DFT results

Bi2CoFeO6 in Cm, (010) surface by r2SCAN -> ionization potential (IP) 6.02 eV
Ti₃Ta₂C₄ in P3̄m1 by r2SCAN -> enthalpy of formation -0.91 eV/atom